Computed values

We ran rev-vdW-DF2 on Hg₅Cd₃O₈ (space group #1) and found that its electron band mass is 1.37 m0. We ran BLYP on HfSn₃O₈ (space group #21) and found that its electron band mass is 0.33 m0. When Al₆In₂P₅As₃ (space group #156) is calculated with DFT (LDA), the electron band mass is 0.34 m0. We ran DFT (r2SCAN) on CdPb₃SeTe₃ (space group #8) (+3% biaxial strain in the (001) plane) (remark: doubtful) and found that its electron band mass is 0.20 m0. We ran SOGGA on C16H12N8Se2 (space group P-1) (at 3 GPa) (remark: doubtful) and found that its electron band mass is 4.73 m0. When 3R-WS₂ (space group #160) (+1.5% shear strain between [1-100] and [11-20]) is calculated with r2SCAN+D3(BJ) (remark: doubtful), the electron band mass is 0.57 m0. When RhC6N6H3 (space group P-31m) (-1.2% biaxial strain in the (0001) plane) is calculated with rVV10 (remark: doubtful: the result may have an error that comes from the set-up or the analysis), the electron band mass is 2.13 m0. We ran DFT (PBEsol) on CuC₂N₃ (space group #62) (remark: doubtful) and found that its electron band mass is 0.73 m0. When ZnMg₅Se₃Te₃ (space group #156) is calculated with DFT (PBEsol), the electron band mass is 0.17 m0. We ran rVV10 on CO2 (space group C2/c) (at 3 GPa) and found that its electron band mass is 0.68 m0. We ran HISS on Ni₄ZrHf₂As₄ (space group #121) (on the lattice of Hf2ZrNi4Sb4) (remark: doubtful) and found that its electron band mass is 0.45 m0. When Hg₃Sc₂Sb₄ (space group #215) (+1.2% uniaxial strain along [110]) is calculated with DFT (r2SCAN), the electron band mass is 0.43 m0. We ran optB88-vdW on GaBiCl₆ (space group #148) and found that its electron band mass is 0.85 m0. When 2H-NiBaO₃ (space group #194) (+2% biaxial strain in the (11-20) plane) is calculated with SCAN, the electron band mass is 1.51 m0. We ran hybrid DFT (HSE06) on Mg2HfGeO6 (space group R3) (+3.6% uniaxial strain along [0001]) and found that its electron band mass is 0.44 m0. When Xe (space group #229) (+2.4% shear strain between [001] and [110]) is calculated with DFT (r2SCAN), the electron band mass is 0.46 m0. When Ne (space group #229) is calculated with HSE06+D3, the electron band mass is 0.77 m0. Experimentally, Ne (solid, Fm-3m) has an electron mass of 0.5 m_e (from Wannier series of CH3I impurity, impurity exciton spectra). We ran DFT (r2SCAN) on ilmenite-type SnCaO₃ and found that its electron band mass is 0.38 m0. When Si₂H₂Cl₄ (space group #14) is calculated with hybrid DFT (HSE06) (remark: doubtful), the electron band mass is 1.68 m0. When Ga₂CuLiSe₂S₂ (space group #5) is calculated with hybrid DFT (HSE06), the electron band mass is 0.21 m0. We ran r2SCAN+rVV10 on C₁₂H₁₂N₂Te₂ (space group #2) (remark: doubtful: the cell may not be fully relaxed) and found that its electron band mass is 1.19 m0. We ran DFT (r2SCAN) on ZnSe (space group R3m) (+1.5% biaxial strain in the (0001) plane) and found that its electron band mass is 0.12 m0. Experiment gives unstrained ZnSe (F-43m) an electron mass of 0.134 m_e. When TlBa₂O₃F (space group #129) (on the lattice of Ba2InO3F) is calculated with DFT (r2SCAN), the electron band mass is 0.32 m0. When KYHfTiO6 (space group F-43m) is calculated with vdW-DF, the electron band mass is 0.52 m0.